[RPBE//r2SCAN+rVV10] m-HfO2(-111) fluorinated to 18.3 F per nm², reaction Hf(C2H5)* + F* + Zn(C2H5)2(g) → Hf(C2H5)2* + ZnF(C2H5)(g) at a top Hf atom (originally bonded to 6 F; already out on the surface, 6.3 Å from its lattice site), on a reconstructed surface, cell area 1.31 nm² (remark: not checked against measurements; the surface has many rebuilt forms, and lower ones may exist; the surface is metastable, as it has a lower form): reaction energy for uptake of the ligand = 1.45 eV
[rev-vdW-DF2//r2SCAN+rVV10] (11-20) facet of α-AlF3, reaction Al(C2H5)* + F* + C2H6(g) → Al(C2H5)2* + HF(g) at a top Al atom (originally bonded to 5 F), 1.39 nm^2 surface supercell (remark: not checked against measurements; a state may be metastable): reaction energy for uptake of the ligand = 3.28 eV